monoclinic GaAlBiSb (space group Cc) by HISS => calculated bandgap energy 0.91 eV
tetragonal Bi2Se2Te (space group I4/mmm) by DFT-PBEsol => electronic density of states near the Fermi level (within about 0.2 eV) 0.264 states/eV per atom
orthorhombic LaPdCo4 (space group Cmmm) by DFT-PBEsol => net spin moment 0.96 μB per atom
orthorhombic CaGaAlSe4 (space group Cmcm) by DFT-r2SCAN => density 4.074 g/cm3, mean nearest-neighbour (NN) spacing 2.472 Å, cell length a 7.910 Å, lattice parameter b 11.90 Å, c lattice constant 7.840 Å, mean separation ⟨d⟩ between selenium and its 2 closest neighbors 2.411 Å